DFT results

crystal	symmetry	system	theory	result
tetragonal Zr2NbBi	P4/mmm	(110) slab, t_film = 15.5 Å	r²SCAN	DOS near EF (about ±0.2 eV) 0.727 states/eV per atom
orthorhombic LaZnAl	Pnma	(001) slab, t_film = 11.2 Å	r²SCAN+SOC	DOS near EF (about ±0.2 eV) 0.594 states/eV per atom
HfCoSi	P4/nmm	(100) surface, 5.5 Å film	HISS	DOS near EF (about ±0.2 eV) 0.522 states/eV per atom
hexagonal ScAuIn	P-6m2	(11-20) slab, t_film = 9.3 Å	r²SCAN	DOS near EF (about ±0.2 eV) 0.915 states/eV per atom
trigonal IrCu2	P-3m1	-	PBEsol	DOS near EF (about ±0.2 eV) 0.674 states/eV per atom; mean magnitude of the group velocity on the Fermi surface 4.228 10⁵ m/s
hexagonal Ti4GeC2Bi	P-6m2	-	HSE06	DOS near EF (about ±0.2 eV) 0.439 states/eV per atom
Ti6CoCu	I4/mmm	(100) surface, 4.2 Å film	PBEsol	DOS near EF (about ±0.2 eV) 1.282 states/eV per atom
MnNiSn	P63/mmc	-	r²SCAN+rVV10	DOS near EF (about ±0.2 eV) 0.558 states/eV per atom; spin polarization near the Fermi level -54.32 %; largest local spin magnetic moment μ_spin 3.880 Bohr magnetons
Sc3HfCu2	P4mm	(110) surface, 4.5 Å film	PBEsol	DOS near EF (about ±0.2 eV) 1.201 states/eV per atom; spin polarization near the Fermi level 8.55 %; largest local spin magnetic moment μ_spin 0.072 Bohr magnetons
cubic Ti3Zn2O	P4132	(001) slab, t_film = 5.1 Å	r²SCAN	DOS near EF (about ±0.2 eV) 0.969 states/eV per atom
cubic elemental tin	Pa-3	(110) slab, t_film = 8.5 Å	PBEsol	DOS near EF (about ±0.2 eV) 0.528 states/eV per atom
rhombohedral MnPdTe2	R3m	isolated sheet, 2 monolayers	HSE06	DOS near EF (about ±0.2 eV) 0.347 states/eV per atom; spin polarization near the Fermi level 22.09 %; largest local spin magnetic moment μ_spin 4.354 Bohr magnetons